DFT results

compound	symmetry	case	method	remark	result
NbSe2	P-6m2	Sn substituting for Se (site 4 of 4), 1 in 24	LDA	-	density of states within about 0.4 eV of the Fermi level 0.726 states/eV per atom
TiHf2GeO8	#3	neutral Ti self-interstitial (Ti(i)), pure-element reservoirs, 36-atom supercell	SCAN+rVV10	doubtful: it includes the strain energy of another functional's geometry	formation energy 0.6 eV
4Hb-TaS2	-	Li dopant on a Ta site (Li(Ta)) (site 2 of 2), 1 in every 12 substituted	rVV10	-	density of states within about 0.4 eV of the Fermi level 0.492 states/eV per atom
GaAl2S3	#12	-	TASK	-	mean electron effective mass 0.94 m_e
ReMoS3Se	#10	-	rVV10	-	bulk modulus 50 GPa
ordered In0.75Al0.25N	#38	neutral O at an interstitial site (O(i)), pure-element reservoirs, 32-atom supercell	PBEsol+D3(BJ)	doubtful: it includes the strain energy of another functional's geometry	formation energy -0.5 eV
Pt3S2Se2Te2	P3m1	P substituting for S (site 2 of 2), 1 in 8	rVV10	-	density of states within about 0.4 eV of the Fermi level 0.330 states/eV per atom
Zr3VTe8	R-3m	Bi substituting for Te (next to 1 V and 2 Zr), 1 in 16	LDA (VWN)	-	density of states within about 0.4 eV of the Fermi level 0.580 states/eV per atom; spin polarisation near the Fermi level 27.79 %; net spin moment of the cell 2.392 μB; largest spin moment on one atom 1.496 μB
GdCuGa3	I4mm	(100) surface, 8.2 Å film	r²SCAN	-	net magnetic moment 1.4 μB/atom
AlCrTaC	#187	-	HSE12s	-	net magnetic moment 0.6 μB/atom
BiCo2F9	P321	Cl substituting for F (next to 1 Co), 1 in 27	HSE06	not the ground state	net spin moment of the cell 24 μB; largest spin moment on one atom 3.307 μB
Ga4InNAs4	#8	neutral As on the Ga site (As(Ga)) (site 4 of 4), pure-element reservoirs, 30-atom supercell	r2SCAN+D3(BJ)	doubtful	formation energy 2.7 eV
Al12Sr	#139	neutral missing Sr atom (V(Sr)), 52-atom cell, Al-rich growth conditions	HSE06	doubtful: it includes the strain energy of another functional's geometry	formation energy 1.8 eV
AlGaPt2Sr	#119	(100) facet, 10.5 Å thick film	r2SCAN+SOC	doubtful: it includes the strain energy of another functional's geometry	surface energy 1.1 J/m2
HgCaO2	#194	(11-20) facet, 7.1 Å thick film	SOGGA	-	electron affinity 2.5 eV
Zn2HgS3	#156	(11-20) facet, 3.9 Å thick film	HSE06	-	electron affinity 3.5 eV
CoVO4	C2/m	-	PBEsol	doubtful	mean electron effective mass 0.98 m_e
Mo4SSe3Te4	#1	neutral missing Te atom (V(Te)) (site 2 of 4), pure-element reservoirs, 24-atom supercell	r2SCAN+rVV10	-	formation energy 2.5 eV
B5N2P2As	#119	Si dopant on a B site (Si(B)) (next to 2 N), 1 in every 25 substituted	r2SCAN+D3(BJ)	-	theoretical gap between filled and empty levels 0.000 eV
ZnRh4Sc3	#166	(10-10) facet, 5.1 Å thick film	HSE06	-	theoretical band gap 0.0 eV
CsKS	P4/nmm	(100) surface, 15.1 Å film	HSE06	-	theoretical smallest direct gap 2.561 eV
GaAl3P3As	Amm2	neutral P-on-Ga antisite, 32-atom cell	r²SCAN	-	mean outward shift of the defect site's first shell of neighbours 0.054 Å; largest shift of a host atom 0.088 Å
Fe8Si	#139	(101) facet, 9.3 Å thick film	rMS-RPBEl	-	density of states within about 0.2 eV of the Fermi level 0.725 states/eV per atom; spin polarisation near the Fermi level -34.25 %; largest spin moment on one atom 2.865 μB
Mg2Ga	P-62m	(10-10) surface, 18.7 Å film	PET-OMat-S (machine-learned potential)	-	surface energy 0.6 J/m2